{"formula": "reaction Ru(Me-amd)2(CO)2* → Ru(CH3NC(CH3)NCH2)(Me-amd)(CO)2* + H* on Al-terminated RuAl(100) precovered with 1.9 CH3CH(CH2)CH3 per nm²", "case": "1.61 nm² cell, Me-amd: N,N'-dimethylacetamidinate", "xc": "rev-vdW-DF2", "remark": "this method missed its lab check on clean surfaces' barriers; it binds differently on the clean surface", "ΔΔE_TS (covered − clean, each vs. gas phase) [eV]": -0.76}
{"formula": "atomic nitrogen adsorbed on ruthenium (0001) with CH₂CHCH₂ preadsorbed at 2.9 per nm²", "case": "surface cell area 1.02 nm²", "xc": "r2SCAN+rVV10//rev-vdW-DF2", "remark": "the same calculation in rev-vdW-DF2 missed its lab check on clean surfaces", "E_form using NH₃ gas and H₂ gas as references [eV]": -0.37, "change in adsorbate binding energy from the clean surface (positive = weakened, negative = strengthened) [eV]": 0.01}
{"formula": "yttrium in place of an nickel atom in amorphous Ni₅₀Ta₅₀", "case": "averaged over sites", "xc": "PBEsol on r2SCAN geometries", "remark": "not checked against measurements; a learned potential made the glass; only 1 site gave a value; sites were chosen for an easy hop of the host's atom", "vacancy exchange barrier with a neighboring Ni vacancy [eV]": 0.19}
{"formula": "Si₀.₅Ge₀.₅ grown pseudomorphically on Si(001)", "case": "Ge atom (bonded to 3 Si at 2.41 to 2.56 Å; 2.1 Å from the defect's centre; 0.7 Å into the Si0.5Ge0.5 from the interface) at a Si vacancy (charge 0; 2.1 Å into the Si0.5Ge0.5 from the interface) in a stack", "xc": "HSE06 ΔSCF", "remark": "atoms' shifts narrowly missed their lab check; one small model of the interface", "Ge 2p CLS vs. the mean BE in the defect-free Si₀.₅Ge₀.₅ interior [eV]": -0.09}
{"formula": "cubic scandium(III) oxide", "sg": "Ia3̄", "case": "V_{Sc} defect, scandium site having 6 oxygen neighbours, mean distance 2.12 Å, excess of spin-up over spin-down worth 0 μB at charge +1 and 1 μB at charge 0", "xc": "HISS", "remark": "the spin is unsure; may be a broken-symmetry spin state; such barriers missed their lab check, and real ones can be far lower", "ΔEb for h⁺ capture (Marcus), initial charge state 0 [eV]": 0.00}
{"formula": "anatase titania", "case": "Al_{Ti} defect, total spin moment of 2 μB in the +1 charge state and 1 μB in the 0 charge state", "xc": "DD-r2SCAN", "remark": "the same atoms are lower as another defect; such values missed their lab check", "Eem for electron capture at q = +1 (vertical, if radiative) [eV]": 1.73}
{"formula": "α-cristobalite SiO₂(101) surface with a single-silanol density of 4.9 nm⁻²", "case": "reaction O-V(NEtMe)3* → O-VH(NEtMe)2* + MeN=CHMe (β-hydride elimination; following O-H* + V(NEtMe)4 → O-V(NEtMe)3* + HNEtMe; the grafted V is bonded to one O of the surface), 1.63 nm² surface cell", "xc": "transition-state theory on RPBE//r2SCAN+rVV10", "remark": "not checked against measurements", "log10 of the rate constant in s⁻¹ at 100 °C": -11.9, "log10 of the rate constant in s⁻¹ at 200 °C": -6.8, "log10 of the rate constant in s⁻¹ at 300 °C": -3.4, "log10 of the rate constant in s⁻¹ at 400 °C": -1.1}
{"formula": "tantalum metal", "sg": "Im3̄m", "case": "randomly placed Sn atoms on Ta sites, 12.0 defects per 100 lattice sites, static lattice, directionally averaged", "xc": "r2SCAN + Kubo-Greenwood on PBEsol geometries", "ρ_res [micro-ohm cm]": 83.0, "residual electrical resistivity normalized by defect concentration [μΩ cm per % of sites]": 6.9}
{"formula": "wurtzite-structure ZnO with 8.33% of its cation sites occupied by Be", "case": "(0001)-oriented film at +3% biaxial strain, single Zn₄₄Be₄O₄₈ special quasirandom structure", "xc": "r²SCAN", "remark": "the same calculation in r2SCAN+rVV10 missed its lab check", "high-frequency dielectric constant perpendicular to the c axis": 4.21, "high-frequency dielectric constant parallel to the c axis": 4.19}
{"formula": "V_O in a-In-Ga-Zn-O (In:Ga:Zn = 1:3:6)", "case": "154-atom cell, configuration 6", "xc": "HISS + transition-state theory with r2SCAN prefactors", "remark": "a learned potential made the glass; not checked against measurements; corrected for the glass's own relaxation", "Arrhenius pre-exponential of the diffusivity as log10(D0 in cm²/s), q = +2, T = 100–400 °C": -3.9}
{"formula": "SiOₓ glass (x = 1.5, simulated as Si₄₄O₆₆)", "case": "one HF molecule", "xc": "rev-vdW-DF2 on r2SCAN+rVV10 geometries", "remark": "not checked against measurements; the glass is a bond-switching model; in some cells a lower path may be missing", "permeation energy barrier ΔE_perm (top of the easiest pathway through the glass, with the free gas as zero), median value for 5 cells [eV]": 0.21, "diffusion energy barrier ΔE_diff (top of the easiest pathway through the glass, with the lowest-energy site as zero), median value for 5 cells [eV]": 0.70}
{"formula": "inverse spinel dizinc stannate", "sg": "P4₁22", "case": "Ni_{Sn} defect", "xc": "DD-RSH-CAM", "remark": "less sure for a partly filled d or f shell; the carriers may be the host's own; a charge may not be stable; the host's gap may be too wide; this method missed its lab check", "trap level Et − Ev (+2/+1) [eV]": 1.46, "trap depth Ec − Et (+2/+1) [eV]": 3.32}
{"formula": "beta-trisilicon tetranitride", "case": "Irᵢ defect, charge -2, spin 1/2, about C3h symmetry, nucleus: Si with 4 N at 1.73 to 1.75 Å, 3.09 Å from the atom with the most spin, mean of 6 alike", "xc": "HSE", "remark": "this charge is never the stable one", "spin density integrated over the atom's Voronoi cell [electrons]": 0.001, "l = 1 component of the spin population in the atom's PAW sphere [electrons]": -0.001}
{"formula": "4H-carborundum", "case": "(Sc_{Si} + V_{C}) complex, 4H polytype, charge -2, spin 1/2, on the hexagonal site of C and the quasi-cubic site of Si, about Cs symmetry, nucleus: Si with 4 C at 1.88 to 1.89 Å, 5.15 Å from the atom with the most spin, mean of 2 alike", "xc": "r2SCAN on HSE06 geometries", "spin density integrated over the atom's Voronoi cell [electrons]": 0.022}
{"formula": "molybdenum hemicarbide", "sg": "Pbcn", "case": "Cr_{Mo} defect", "xc": "optB86b-vdW on r2SCAN geometries", "local magnetic moment on Cr [μB]": 0.23}
{"formula": "reaction Rh(C2H4)2(acac)* → Rh(C2H4)(acac)* + C2H4* on Rh(111) precovered with 10.2 Si per nm²", "case": "1.57 nm² cell, acac: acetylacetonate", "xc": "harmonic transition-state theory on rev-vdW-DF2", "remark": "this method missed its lab check on clean surfaces' barriers; the surface itself rearranges; a bond is so stretched that an adsorbate may be little more than its pieces; an adsorbed state may be short-lived; no saddle was found on the path; may be too fast, as any rise to the separated fragments isn't counted; further bonds break past the saddle", "log10 k_fwd (s⁻¹) at 200 °C": 9.3, "log10 k_fwd (s⁻¹) at 300 °C": 10.5, "log10 k_fwd (s⁻¹) at 400 °C": 11.5}
{"formula": "dimerized Si(100) (2×1) with a single F chemisorbed on every dimer atom", "case": "one impact of a neutral 5 eV H atom, 0° incidence (along the normal), aimed 0.1 Å from the top Si atom, passing an F 1.5 Å above the top at 0.59 Å and an Si at the top at 0.10 Å, slab temperature 0 K, depths from the uppermost host atom, positive into the slab", "xc": "r2SCAN molecular dynamics", "remark": "the total energy wasn't well conserved; one trajectory, not a mean", "kinetic energy of the projectile at t = 0.3 fs [eV]": 5.01, "kinetic energy of the projectile at t = 2.3 fs [eV]": 4.96, "kinetic energy of the projectile at t = 4.4 fs [eV]": 4.61, "kinetic energy of the projectile at t = 6.6 fs [eV]": 3.83, "kinetic energy of the projectile at t = 9.1 fs [eV]": 2.71, "kinetic energy of the projectile at t = 11.6 fs [eV]": 3.82}
{"formula": "bare m-ZrO₂(001) surface", "case": "ordered monolayer of the carboxylic acid C5H10O2 (R-COOH → RCOO* + H*, R = butyl, H* on a surface anion)", "xc": "r2SCAN+rVV10 on rev-vdW-DF2 geometries", "remark": "this kind of calculation missed its lab check; at one density or more, includes a rearrangement of the surface", "optimal packing density in terms of energy per molecule, comparing 2.48 and 3.73 [molecules/nm²]": 2.48}
{"formula": "Co(0001) (clean surface)", "case": "surface Co atom (bonded to 2 H and 9 Co; 0.1 Å above the adsorbate-free surface's top heavy atom) beside reacted H2Se (split into Se (on Co) and 2 × H (on Co)), θ = 1.19 nm⁻²", "xc": "RPBE ΔSCF on r2SCAN+rVV10 geometries", "remark": "its lab check passed, but had no case like this; other products may be lower; about the mean of a spin-split line", "ΔBE(Co 2p3/2) vs. the substrate peak [eV]": -0.16}
{"formula": "S₃SeZn₄", "sg": "P4̄3m", "case": "Cd_{Zn} defect, atomically ordered alloy", "xc": "HSE", "remark": "a further charge may be stable", "single stable charge state of the dopant [e]": 0.00}
{"formula": "amorphous La₂Si₂O₇ with one added Rh atom", "case": "ensemble mean over amorphous models, lowest-energy site in each", "xc": "DD-PBE0 on r2SCAN geometries", "remark": "not checked against measurements; a learned potential made the glass", "trap level Et − Ev (+3/+2) [eV]": 2.53, "trap level Et − Ev (+2/+1) [eV]": 3.36, "trap level Et − Ev (+1/0) [eV]": 4.38, "acceptor ionization energy (0/-1) [eV]": 4.91}
{"formula": "amorphous ternary oxide containing indium and zinc in a mole ratio of 1 to 2", "case": "O atom (bonded to 4 Zn; 2.85 Å from the defect) at an O vacancy holding one H (charge +1; as H on metal; the missing O was bonded to 3 In and 2 Zn; nearest metals Zn at 1.9 Å, In at 2.1 Å, In at 2.5 Å, In at 2.7 Å and Zn at 2.7 Å)", "xc": "r²SCAN", "remark": "such values missed their lab check; a learned potential made the glass", "¹⁷O quadrupole coupling constant (C_Q) [MHz]": 1.65, "EFG tensor asymmetry": 0.46}
{"formula": "a single Al adatom at a B step (with a triangular microfacet), with Ta in every second site of its edge, of Al(111)", "xc": "r2SCAN+rVV10", "remark": "the added element's arrangement is assumed", "first-neighbor distance to Al at the foot of the step [Å]": 2.68, "magnitude of the Hirshfeld spin moment at the step's foot [μB]": 0.00}
{"formula": "homogeneous gas-phase protolytic reaction between Si(OCH₃)₄ and HCOOH producing Si(OCH₃)₃(OCHO) and CH₃OH", "xc": "ωB97X-D3(BJ)", "ΔS‡ (298 K, 1 bar, singlet path, vs. separated reactants) [J/(mol K)]": -212.7, "zero-point energy of the singlet transition state relative to the separated reactants [kJ/mol]": 8.8}
{"formula": "SiH₃N(CH₃)₂(ads) → SiH₂N(CH₃)₂(ads) + H(ads) on Si-terminated IrSi(011), axes b < a < c, at an Ir precoverage of 19.1 nm⁻²", "case": "surface cell area 1.57 nm²", "xc": "rev-vdW-DF2", "remark": "this method missed its lab check on clean surfaces' barriers; the saddle is mainly another motion than the bond's breaking", "apparent activation barrier, referenced to the gas-phase reactant [eV]": -1.54}
{"formula": "HfZrO4", "sg": "Pc", "case": "vacancy of O next to a vacancy of O, on the O site with 2 Hf + 2 Zr neighbours at a mean 2.19 Å and the O site with 2 Hf + 2 Zr neighbours at a mean 2.19 Å, net spin 1 μB at charge +1 and 0 μB at charge 0, in a metastable form at charge +1", "xc": "DD-r2SCAN + one-dimensional multiphonon theory with HSE06 coupling", "remark": "other routes probably dominate; such values missed their lab check badly, and real capture can be far faster", "electron capture cross section by direct multiphonon emission at 300 K for the defect in charge state +1 [cm²]": 3e-18}
{"formula": "originally bare (0001) face of alpha-Al₂O₃ after uptake of 7.3 HF molecules per square nanometer", "case": "1.37 nm² surface cell", "xc": "r2SCAN+rVV10", "remark": "a rebuilt layer, which a real surface needn't reach", "change in vacuum level on surface modification, aligned to the potential in the slab interior [eV]": 0.84}
{"formula": "surface reaction SiH₃Cl_ad → SiH₂Cl_ad + H_ad on Si-terminated WSi₂(112) (tetragonal phase) in the presence of 12.9 coadsorbed O per nm²", "case": "surface cell area 1.24 nm²", "xc": "harmonic transition-state theory on optB88-vdW//rev-vdW-DF2", "remark": "the same calculation in rev-vdW-DF2 missed its lab check on clean surfaces' barriers; the surface itself rearranges; it may split as it lands; may include a further rebuilding of the surface", "log10 k_fwd (s⁻¹) at 200 °C": -1.2, "log10 k_fwd (s⁻¹) at 300 °C": 1.1, "log10 k_fwd (s⁻¹) at 400 °C": 2.8}
{"formula": "amorphous ternary oxide containing gallium and zinc in a mole ratio of 2 to 1", "case": "Zn atom (bonded to 4 O at 1.83 to 2.49 Å), non-defective cell, melt-quench realization 7", "xc": "LAK on r2SCAN geometries", "remark": "such values missed their lab check; a learned potential made the glass", "⁶⁷Zn quadrupole coupling constant (C_Q) [MHz]": 49.1}
{"formula": "amorphous Ga2O3", "case": "O atom (bonded to 3 Ga at 1.81 to 1.94 Å), defect-free, quenched sample 5", "xc": "LAK on r2SCAN geometries", "remark": "such values missed their lab check; a learned potential made the glass", "¹⁷O quadrupole coupling constant (C_Q) [MHz]": -5.42}
{"formula": "gas-phase dissociative electron attachment e⁻ + Al(EtCp)Me2 → Al(EtCp)Me + CH3⁻", "xc": "CCSD(T)//ωB97X-D3(BJ)", "remark": "not checked against measurements", "thermodynamic threshold energy at 0 K [eV]": 3.24}
{"formula": "amorphous HfO2 with 6.7 F per nm²", "case": "O atom (bonded to O and 2 Hf of the surface) of adsorbed atomic O, coverage 0.84 per nm²", "xc": "r2SCAN ΔSCF on r2SCAN+rVV10 geometries", "remark": "not checked against measurements; one small patch, and a learned potential made the glass; the surface is metastable, as it has a lower form; a bond of the surface opens", "O 1s CLS in the initial-state approximation, relative to O bonded to 2 H in an isolated H₂O molecule [eV]": 1.81}